Computed values

In experiments on SnSe2 (P-3m1), the electron affinity is 5.18 eV (n-type). According to HSE, a two-dimensional structure of CdI2-type SnSe$_2$ (5-layer stack) has an electron affinity of 5.2 eV.